K2HCl (space group R-3m), (11-20) facet, slab thickness = 6.4 Å; PET-OMAD-S (machine-learned potential); E_surf 0.28 J m⁻²
NaAg2SbS4 (space group I-42m), (100) facet, slab thickness = 9.1 Å; PBE+D3(BJ) (remark: doubtful: it includes the strain energy of another functional's geometry); E_surf 0.52 J m⁻²